* IrPd2Al2Bi (I4/mmm): r2SCAN magnetic moment 0.00 μB/atom